DFT results

compound & space group & method & result \\
\hline
Cu$_{3}$SF & No. 4 & r2SCAN+rVV10 & calculated density 5.94 g/cm³; decomposition energy ΔE$_{d}$ (compound minus competing phases) 117 meV/atom; cohesive energy 3.84 eV atom⁻¹ \\
Nb$_{2}$SeS$_{2}$ & No. 2 & r2SCAN+rVV10 & magnetization M 0.00 Bohr magnetons per atom \\